Computed values

Task: estimate the rSCAN result for VCr (Pm-3m) (on the lattice of VMo) (remark: doubtful).
Answer: net magnetic moment 0.38 μB per atom

Task: estimate the GGA-PBEsol result for VCrPt4 (Pmmm).
Answer: net magnetic moment 0.12 μB per atom

Q: What does HSE12 give for Ta$_2$Mn$_2$Ir$_3$Rh (Fmmm)?
A: The net magnetic moment is 1.00 μB per atom.

Q: What does PBEsol+SOC give for YCuMnGe2 (I-4m2)?
A: The net magnetic moment is 0.65 μB per atom.

Q: What does r²SCAN give for Sc$_5$Co$_4$Ni (P4/mmm) (+2.4% strain applied along the [100] axis)?
A: The net magnetic moment is 0.12 μB per atom.

Task: estimate the mBEEF result for L12 Mn$_3$Pt (Pm$\bar{3}$m).
Answer: net magnetic moment 3.17 μB per atom

Task: estimate the r²SCAN+rVV10 result for YMnIr$_2$Al (I$\bar{4}$m2) (remark: not the ground state).
Answer: net magnetic moment 0.78 μB per atom

Q: What does r²SCAN give for Mn2Fe3 (Fmmm)?
A: The net magnetic moment is 1.89 μB per atom.

Q: What does MVS give for CsNaMoCl6 (P312)?
A: The net magnetic moment is 0.22 μB per atom.

Task: estimate the MS-PBEl result for TaNb$_5$Fe$_2$ (I4/mmm).
Answer: net magnetic moment 0.18 μB per atom

Q: What does LDA (VWN) give for MoTiSe$_2$Te$_2$ (P2/m) (cell parameters taken from HfTiSe$_2$Te$_2$)?
A: The net magnetic moment is 0.11 μB per atom.

Task: estimate the r²SCAN result for TiMn$_2$S$_6$ (P$\bar{3}$m1).
Answer: net magnetic moment 0.67 μB per atom